Compound	Space group	System	Method	Spectral width of the emission at T = 300 K (e⁻ capture, initial q = 0) [eV]
monoclinic SrYF5	C2/c	Mn-for-Y substitution	r2SCAN with HSE06 band edges	1.05